DFT results

HSE06 hybrid DFT gives Ir2 Mg3 (space group P3̄m1) a N(E) within ~0.2 eV of EF of 0.388 states/eV per atom.